DFT results

With DFT-HSE06, we obtain for a Si dangling bond (backed by three Si, a centre of the Pb family) near the interface of SiO2/Si(110) interface (model 2) (2.2 Å from interface 2 on the Si side) (remark: one site in one model; this method missed its lab check) an isotropic Si-29 hyperfine coupling constant of the atom with the largest spin density, charge state 0 of -265.1 MHz.